Calculated properties

Calculations on Y_Zr in ordered Hf0.5Zr0.5O2 (Pc) (N↑ − N↓ equivalent to 2 μB at q = +1 and 1 μB at q = 0) with HISS + one-dimensional multiphonon theory with HSE06 coupling (remark: the same atoms are lower as another defect; the host also self-traps holes; near or past the s-wave limit, so it only shows fast capture; such values missed their lab check badly, and real capture can be far faster) yield a direct multiphonon capture cross-section at 300 K (hole capture at charge 0) of 1.7e-14 cm². With DFT (LDA), we obtain for rutile TiO2 with 1 Sc for Ti and 1 Cl for O in 16 formula units (lowest arrangement found, stress-free, space group Cm, the ideal rutile cell's axes a ≤ b) (remark: the same calculation in r2SCAN+rVV10 missed its lab check; the rutile cell can't hold a distortion that may lower it; the cell is polar, so this may be a frozen ferroelectric's response; undoped rutile TiO2 comes out much too soft) a soft-mode frequency along a of 77 cm-1, a soft-mode frequency along b of 77 cm-1, a soft-mode frequency along c of 74 cm-1, a soft-mode share of the ionic permittivity along a of 0.14, a soft-mode share of the ionic permittivity along b of 0.14 and a soft-mode share of the ionic permittivity along c of 0.41. Calculations on Nb_Si in zircon-type hafnium silicate with DFT-HSE06 (remark: this method missed its lab check on levels) yield an emission width at 300 K (hole capture at charge 0) of 0.77 eV. Calculations on the removal of one surface atom as AlF3(g) on originally bare (1-102) face of alpha-Al2O3 with 4.1 oxygen atoms removed per square nanometer and 2 F put in place of each (periodic surface cell, 1.22 nm² in area) with HSE06//r²SCAN+rVV10 (remark: not checked against measurements; a rebuilt layer, which a real surface needn't reach; an upper bound) yield a removal energy (at the easiest site found, with any ligands taken from the surface) of 3.96 eV. With HSE06-D3(BJ)//r²SCAN+rVV10, we obtain for the etch step (*O)2SiF2 + HF(g) + NH3(g) → (*O)SiF3 + *OH + NH3(g) (HF breaking the Si-O back bond, with NH3 as the proton's relay; once the site has reacted with 1 HF) on α-quartz SiO2(10-10) with 7.6 vicinal silanols per nm² (1.31 nm² cell) a calculated gap of the thin slab with its surface states (before the step) of 7.31 eV, a highest occupied level of the slab (before the step, relative to vacuum) of -9.24 eV, a lowest unoccupied level of the slab (before the step, relative to vacuum) of -1.93 eV, a calculated gap of the thin slab with its surface states (after the step, with any gaseous product gone) of 7.35 eV, a highest occupied level of the slab (after the step, with any gaseous product gone, relative to vacuum) of -9.08 eV and a lowest unoccupied level of the slab (after the step, with any gaseous product gone, relative to vacuum) of -1.73 eV. Calculations on an additional B atom in a-Ti42Si8N50 (in one cell, at the most stable site, with nearby atoms Si 1.91, Si 1.98, Ti 2.16, Ti 2.28, Ti 2.34, Ti 2.35 Å away, without zero-point energy) with DFT-r2SCAN (remark: not checked against measurements; a learned potential made the glass) yield a solution energy at the most stable site (per atom, from α-rhombohedral B) of -1.20 eV. With DFT-HSE06, we obtain for an O vacancy complexed with added fluorine near the interface of a GeO2 film with its Ge(001) substrate (0.4 Å from interface 1 on the amorphous GeO2 side) (remark: one site in one model; this method missed its lab check) a transition level above valence band of Ge (+1/-1) of 0.54 eV. Calculations on one He atom on free-standing monolayer h-BN with a divacancy with RPBE-D3(0) on r²SCAN+rVV10 geometries (remark: r2SCAN+rVV10 missed its lab check on the few such cases measured; partly strain, at r2SCAN+rVV10's lattice constant) yield an energy relative to the free gas (at the transition state for passing through) of 2.02 eV and a barrier to pass through the sheet from its physisorption well of 2.04 eV. With DFT-r2SCAN, we obtain for an O atom (bonded to 2 In and 2 Ga; 2.61 Å from the defect) at an O vacancy (charge 0; the missing O was bonded to 3 In and 1 Ga; nearest metals In at 1.6 Å, In at 2.0 Å, Ga at 2.4 Å, In at 2.4 Å and In at 3.7 Å) in a-InGaO (In:Ga = 1:1) (remark: such values missed their lab check; a learned potential made the glass) a quadrupole coupling C_Q of ¹⁷O of -3.79 MHz and a field-gradient asymmetry η of 0.29. With HSE06 on r²SCAN geometries, we obtain for GaN (P63mc) with Pb on 2.78% of the Ga sites (1.2×10²¹ cm⁻³) (periodic array of neutral dopants, at the undoped r2SCAN lattice, no spin-orbit coupling) (remark: not checked against measurements) a calculated mean energy of the majority-spin Pb s level in the gap (above the valence band edge) of 2.38 eV, a calculated bottom of the majority-spin Pb s level in the gap (above the valence band edge) of 2.38 eV, a calculated top of the majority-spin Pb s level in the gap (above the valence band edge) of 2.38 eV, a filling of the majority-spin Pb s level in the gap of 100 % and a share on Pb of the majority-spin Pb s level in the gap of 34 %. Calculations on Zn_5 cluster on the clean RuAl(110) surface (prior to any reaction with the substrate) with r²SCAN+rVV10 (remark: this method missed its lab check; the slab's magnetism may be an artefact) yield an energy of the heaped or upright form less the flat-lying form of 1.32 eV. With DFT (LDA), we obtain for a parallel bilayer of Bi2SeTe2 in AbCaB CaBcA stacking (sites lettered from the bottom, anions in capitals) (remark: not checked against measurements) an interlayer spacing between the facing atomic planes of 2.679 Å, an interlayer shear mode of rigid layers of 16.5 cm-1 and an interlayer breathing mode of rigid layers of 21.9 cm-1. With BEEF-vdW on rev-vdW-DF2 geometries, we obtain for an ordered monolayer of the alkyne C20H38 (R-C≡CH → RCC* + ½ H2, R = octadecyl) on clean (110) facet of NiAl (coverage 4.33 molecules nm⁻², 1 per surface cell) (remark: not checked against measurements) a reaction energy per molecule (from the uncoated surface and the gas, negative if favourable) of -2.14 eV and a work function of the uncoated surface of 4.93 eV. Calculations on a Zn atom (neighbours O at 1.96, 1.98 and 2.03 Å; H at 1.73 Å; nearest metal Ga at 2.75 Å; 1.73 Å from the defect) at interstitial H (charge -1; as H on metal; nearest metals Zn at 1.7 Å, In at 2.0 Å, In at 2.8 Å, Zn at 3.1 Å and Ga at 3.4 Å) in amorphous indium gallium zinc oxide with an atomic ratio of In:Ga:Zn = 1:1:2 with LAK on r²SCAN geometries (remark: such values missed their lab check; a learned potential made the glass; usually not the lowest form at this charge) yield a quadrupole coupling C_Q of ⁶⁷Zn of -13.0 MHz and a field-gradient asymmetry η of 0.52. Calculations on the reaction Si-H* + Zr(MeCp)2Me(OMe) → Si-Zr(MeCp)2(OMe)* + CH4 (ligand exchange on a hydrogen-ended surface) on H/Si(100)-(2×1) with one H at each end of every dimer (simulation box cross-sectional area: 1.18 nm2) with r²SCAN+rVV10 yield a zero-point correction to the adsorption energy before reaction of 0.01 eV and a zero-point correction to the reaction energy (from the separated reactants to the separated products) of 0.05 eV. With HSE06 on r²SCAN geometries, we obtain for B-site-doped BP (F-43m) with 6.7×10²⁰ Si atoms per cm³ (1.56% of that sublattice) (periodic dopants in the neutral charge state, lattice vectors of the r2SCAN-relaxed undoped host, spin-orbit effects omitted) (remark: not checked against measurements) a Fermi level above the conduction band edge (undoped host with as many electrons in jellium) of 0.201 eV. With DFT-r2SCAN, we obtain for a Zn atom (bonded to 4 O; 3.81 Å from the defect) at an O vacancy (charge +2; the missing O was bonded to 3 Ga and 1 Zn; nearest metals Ga at 1.9 Å, Ga at 2.3 Å, Zn at 2.5 Å, Ga at 2.8 Å and Ga at 3.0 Å) in a-GaZnO (Ga:Zn = 5:1) (remark: not checked against measurements; a learned potential made the glass; includes a lasting rearrangement of the glass; without the cell's charged background, about 0.2 eV higher per unit of positive charge; with the core hole its sign may differ) an initial-state Zn 1s binding-energy shift (relative to its element's mean in the defect-free film) of -0.06 eV and an initial-state Zn 1s binding-energy shift (relative to the same atom without the defect) of -0.21 eV. With DFT-r2SCAN, we obtain for Nb diffusion along the Σ11 (113)[1-10] symmetric tilt grain boundary in fcc Rh (remark: this method missed its lab check) an activation energy including any defect formation (along [1-10]) of 2.31 eV, an activation energy including any defect formation (along [33-2]) of 3.27 eV, an activation energy in the easiest direction minus the bulk's of -1.36 eV and an activation energy in the easiest direction minus the bulk's, plus the segregation energy of -1.41 eV. Calculations on the elementary step CH3OH* → CH3* + OH* on the Ir(111) surface precovered by acetylacetonate (3.1 per nm²) (1.61 nm² cell, acac: acetylacetonate) with RPBE//rev-vdW-DF2 (remark: the layer has a lower arrangement that the search missed; the search may have missed a lower arrangement of the layer; only an estimate, as no saddle converged) yield an activation barrier from the adsorbed reactant of 2.57 eV and an energy of the transition state relative to the gas-phase reactant of 2.64 eV. With rev-vdW-DF2, we obtain for the elementary step CH2CHCH2* → CH2CHCH* + H* at the N/Ti-terminated (100) surface of TiN a C-H distance in the transition state (breaking bond) of 1.50 Å, a magnitude of the transition state's imaginary frequency (rigid slab) of 856 cm-1, a net Bader charge on the adsorbate in the transition state of -0.59 e and a zero-point correction to the forward barrier of -0.18 eV. With optB86b-vdW on r²SCAN geometries, we obtain for interstitial Mn (Mn_i) diffusion in zirconium disilicide (Cmcm) (lattice parameters ordered b > a > c) (remark: not checked against measurements) a migration barrier (within the (010) plane) of 3.95 eV, a upper bound on the migration barrier (in all three dimensions) of 5.29 eV and a solution energy at the highest saddle (against bulk Mn) of 3.43 eV. Calculations on an ordered monolayer of the phosphonic acid C10H6F17O3P (R-PO(OH)2 → RPO3* + H2, R = 1H,1H,2H,2H-perfluorodecyl) on pristine Pt(111) (coverage 2.5 molecules nm⁻², 1 per surface cell) with rev-vdW-DF2 (remark: this kind of calculation missed its lab check; such tilts were far too large) yield a tilt of the tails from the surface normal of 50 degrees. Calculations on thermal ALD of CuAl on Al/Cu-terminated η2-CuAl(001) (axes b < c < a) from [CuCl]3, then Al(N(CH3)2)3, then H2 (doses: 10 Pa for 2 s then 100 Pa for 10 s then 100 Pa for 10 s, with 5 s purges) with a mean-field microkinetic model on r²SCAN+rVV10//rev-vdW-DF2 (worse than guessing on published processes) (remark: this model missed its lab check; growth may be false or begin too cold, as the functionals may put it too far downhill; growth from the precursor alone may be false; saturation is unsure, as dense layers rebuild the surface; self-limited growth, off the film's composition) yield a net Al growth per cycle (100 °C) of 0.00 atoms/nm² and a net Cu growth per cycle (100 °C) of 0.75 atoms/nm². With r²SCAN+rVV10, we obtain for one Cl2 molecule in SiO2 (amorphous, Si:OH = 6:1, model formula Si36O75H6) (transition-state structure in one cell's limiting constriction, whose centre lies 0.73 Å from the nearest atom of the undistorted network, shortest contact 2.31 Å from guest Cl to host H) (remark: the glass is a bond-switching model) a harmonic wavenumber of the guest with the glass held still (highest mode) of 550 cm-1, a harmonic wavenumber of the guest with the glass held still (2nd highest mode) of 170 cm-1, a harmonic wavenumber of the guest with the glass held still (3rd highest mode) of 160 cm-1, a harmonic wavenumber of the guest with the glass held still (4th highest mode) of 140 cm-1 and a harmonic wavenumber of the guest with the glass held still (5th highest mode) of 70 cm-1. With RPBE on r²SCAN geometries, we obtain for Pd_Si in niobium disilicide (P6222) (chemical potentials bounded by the elemental phases or spontaneous vacancy formation, competing compounds not considered) (remark: not checked against measurements) a solution energy (Nb-rich, Pd from bulk Pd) of 0.22 eV and a solution energy (Si-rich, Pd from bulk Pd) of 1.01 eV. With DD-RSH-CAM, we obtain for Pd_Ge in rutile germanium dioxide (P42/mnm) a distance from the Pd atom to its nearest neighbour, O (charge 0) of 1.94 Å, a displacement of the Pd atom from the lattice site (charge 0) of 0.00 Å, a distance from the Pd atom to its nearest neighbour, O (charge -1) of 1.97 Å, a displacement of the Pd atom from the lattice site (charge -1) of 0.00 Å, a distance from the Pd atom to its nearest neighbour, O (charge -2) of 2.09 Å and a displacement of the Pd atom from the lattice site (charge -2) of 0.00 Å. Calculations on ZrO2 with the tetragonal P42/nmc structure (epitaxially strained to the (101) plane of the polar phase at 0% biaxial strain, in its own lowest-energy orientation) with HSE06 on r²SCAN+rVV10 geometries (remark: the same calculation in r2SCAN+rVV10 missed its lab check) yield an energy relative to the polar Pca21 film of 32.4 meV per formula unit. With PBEsol + non-self-consistent spin-orbit coupling on rescaled r²SCAN geometries, we obtain for a self-supporting film (orientation (110), thickness 1.14 nm) of tungsten disilicide (I4/mmm) (5 layers of atoms, upper face decorated with ordered hydrogen adatoms (5.6 nm⁻²), J ∥ [1-10], T = 300 K) (remark: not checked against measurements) a ballistic conductance per width of 5.88 G₀/nm, a ballistic conductance per cross-sectional area of 0.402 ×10¹⁵ S/m², a ratio to the bulk's ballistic conductance per area of 3.04, a ratio to the bulk's conductivity (at the same constant relaxation time) of 1.63 and a ratio to the clean film's ballistic conductance (along the same crystal direction) of 0.940. With optB88-vdW//rev-vdW-DF2, we obtain for the elementary step Hf(NH3)I2* → Hf(NH2)I2* + H* at the Hf/N-terminated (100) surface of HfN (remark: this method puts whole depositions too far uphill) a reaction energy (each species adsorbed separately) of -1.36 eV. With r²SCAN molecular dynamics, we obtain for the recoil ejection of F from the surface of F-modified Mo(110) (4.8 F nm⁻² added to the bare surface) (0.84 nm² slab at 0 K, outermost F with 3 bonds to substrate Mo, launched at 5.613 eV along the outward normal, single run) (remark: the fragment may still share charge with the slab where its flight was stopped) a force pulling the F back (at 7.32 fs) of 2.43 eV/Å, a force pulling the F back (at 15.6 fs) of 2.41 eV/Å, a force pulling the F back (at 23.72 fs) of 1.93 eV/Å, a force pulling the F back (at 35.4 fs) of 1.20 eV/Å, a force pulling the F back (at 49.33 fs) of 0.45 eV/Å and a force pulling the F back (at 62.14 fs) of 0.16 eV/Å. With DFT-r2SCAN, we obtain for Er on C's site in Si2CN4 (Aea2) a unpaired electrons outside 4f shells (charge +3) of 0.0, a unpaired electrons outside 4f shells (charge +2) of 1, a unpaired electrons outside 4f shells (charge +1) of 0.0, a unpaired electrons outside 4f shells (charge 0) of 1, a unpaired electrons outside 4f shells (charge -1) of 0.0 and a unpaired electrons outside 4f shells (charge -2) of 1. With TASK on r²SCAN+rVV10 geometries, we obtain for heavily Cd-doped γ-InSe (R3m), [Cd] = 3.4×10²⁰ cm⁻³ (2% of In sites) (bulk layered crystal, periodic neutral dopants, site beside 3 Se and 1 In (upper half of its layer, along z), undoped r2SCAN+rVV10 lattice, site symmetry 3m, no SOC) (remark: not checked against measurements; another form is close in energy, and other methods may prefer it) a Fermi level below the valence band edge (undoped host with as many holes in rigid bands) of 0.248 eV and a density of states at the Fermi level (undoped host with as many holes in rigid bands) of 2.3e+21 per eV per cm³.